First-principles data

At the PET-OMat-S (machine-learned potential) level, Pd9AuSn2 intermetallic (P4/mmm) shows a shear modulus (Hill average) of 40.27 GPa, a Young's modulus (Hill average) of 110.7 GPa, an elastic constant C11 of 176.6 GPa, an elastic constant C12 of 132.8 GPa, an elastic constant C13 of 132.5 GPa and an elastic constant C33 of 178.4 GPa.

At the PET-MAD-S 1.6 (machine-learned potential) level, Hg2MgSeTe2 (P3m1) shows a shear modulus (Hill average) of 12.98 GPa, a Young's modulus (Hill average) of 35.24 GPa, an elastic constant C11 of 63.12 GPa, an elastic constant C12 of 32.88 GPa, an elastic constant C13 of 27.49 GPa and an elastic constant C33 of 69.22 GPa.

At the DFT-PBEsol level, HfAlS2 (hafnium aluminum sulfide) (R-3m) (fixed HfInS2 cell) (remark: doubtful: a control may not isolate what it is meant to, or may not be quite as described) shows a shear modulus (Hill average) of 20.43 GPa, a Young's modulus (Hill average) of 43.83 GPa and an elastic constant C44 of 9.92 GPa.

According to PET-OMat-S (machine-learned potential), IrNi3Ge2Si2 (Pm) has a shear modulus (Hill average) of 64.55 GPa, a Young's modulus (Hill average) of 170.4 GPa, a Poisson's ratio (Hill average) of 0.320, a longitudinal speed of sound in a polycrystal of 5.287 km/s, a transverse speed of sound in a polycrystal of 2.722 km/s and an elastic Debye temperature of 380.4 K.

According to MACE-MPA-0 (machine-learned potential), Mn6Bi2P (manganese bismuth phosphide) (P-62m) has a shear modulus (Hill average) of 45.83 GPa, a Young's modulus (Hill average) of 114.7 GPa, an elastic constant C11 of 163.9 GPa, an elastic constant C12 of 62.90 GPa, an elastic constant C13 of 51.92 GPa and an elastic constant C33 of 79.96 GPa.

According to DFT (r2SCAN), CdPb4Se5 (I4/mmm) (on the lattice of CdSn4Se5) has a shear modulus (Hill average) of 29.23 GPa, a Young's modulus (Hill average) of 76.39 GPa, an elastic constant C11 of 105.7 GPa, an elastic constant C12 of 69.66 GPa and an elastic constant C13 of 21.68 GPa.

At the PET-OMat-S (machine-learned potential) level, ordered Sc2SiTe0.25Se0.75 (R-3m) shows a shear modulus (Hill average) of 40.54 GPa, a Young's modulus (Hill average) of 102.2 GPa, an elastic constant C11 of 116.5 GPa, an elastic constant C12 of 41.71 GPa, an elastic constant C13 of 51.60 GPa and an elastic constant C33 of 119.3 GPa.

According to MACE-MPA-0 (machine-learned potential), MnCo2Ni9 intermetallic (P4/mmm) (under 4 GPa pressure) has a shear modulus (Hill average) of 108.8 GPa, a Young's modulus (Hill average) of 281.0 GPa, an elastic constant C11 of 321.0 GPa, an elastic constant C12 of 179.5 GPa, an elastic constant C13 of 174.3 GPa and an elastic constant C33 of 318.4 GPa.

According to PET-MAD-S 1.6 (machine-learned potential), AuCu3Sn4 intermetallic (C2/m) has a shear modulus (Hill average) of 27.84 GPa, a Young's modulus (Hill average) of 75.20 GPa, a Poisson's ratio (Hill average) of 0.351, a longitudinal speed of sound in a polycrystal of 3.655 km/s, a transverse speed of sound in a polycrystal of 1.753 km/s and an elastic Debye temperature of 217.1 K.

At the SevenNet-l3i5 (machine-learned potential) level, Au3Sn4 intermetallic (R-3m) shows a shear modulus (Hill average) of 6.67 GPa, a Young's modulus (Hill average) of 19.28 GPa, an elastic constant C11 of 67.10 GPa, an elastic constant C12 of 54.05 GPa, an elastic constant C13 of 55.29 GPa and an elastic constant C33 of 64.28 GPa.

At the hybrid DFT (HSE06) level, Mg3Rh4Ga intermetallic (P4/mmm) shows a shear modulus (Hill average) of 78.25 GPa, a Young's modulus (Hill average) of 198.7 GPa, an elastic constant C11 of 244.4 GPa, an elastic constant C12 of 98.97 GPa, an elastic constant C13 of 96.28 GPa and an elastic constant C33 of 224.2 GPa.

According to SevenNet-l3i5 (machine-learned potential), TiCo4Al3 intermetallic (I4/mmm) has a shear modulus (Hill average) of 67.43 GPa, a Young's modulus (Hill average) of 178.0 GPa, an elastic constant C11 of 261.9 GPa, an elastic constant C12 of 84.44 GPa, an elastic constant C13 of 140.3 GPa and an elastic constant C33 of 229.1 GPa.

According to MACE-MPA-0 (machine-learned potential), IrCoPbO6 (iridium cobalt lead oxide) (P-31m) has a shear modulus (Hill average) of 32.69 GPa, a Young's modulus (Hill average) of 82.83 GPa, a highest zone-centre vibration of the computed cell of 558.0 cm⁻¹, an energy relative to the P312 order of 57.82 meV/atom, a Poisson's ratio (Hill average) of 0.267 and a longitudinal speed of sound in a polycrystal of 3.520 km/s.

At the PET-OMat-S (machine-learned potential) level, ordered Fe2Ga0.5Al0.5N (P-6m2) shows a shear modulus (Hill average) of 59.08 GPa, a Young's modulus (Hill average) of 156.3 GPa, an elastic constant C11 of 203.6 GPa, an elastic constant C12 of 104.3 GPa, an elastic constant C13 of 115.8 GPa and an elastic constant C33 of 256.6 GPa.

According to DFT-PBEsol, Ga4C3 (gallium carbide) (R-3m) (fixed Al4C3 cell) has a shear modulus (Hill average) of 115.8 GPa, a Young's modulus (Hill average) of 290.8 GPa, an elastic constant C11 of 367.4 GPa, an elastic constant C12 of 142.2 GPa and an elastic constant C13 of 94.15 GPa.

At the MACE-MPA-0 (machine-learned potential) level, BaCu2S4 (barium copper sulfide) (I4_1/a) shows a shear modulus (Hill average) of 8.69 GPa, a Young's modulus (Hill average) of 24.65 GPa, an elastic constant C11 of 62.29 GPa, an elastic constant C12 of 40.46 GPa, an elastic constant C13 of 42.82 GPa and an elastic constant C33 of 88.01 GPa.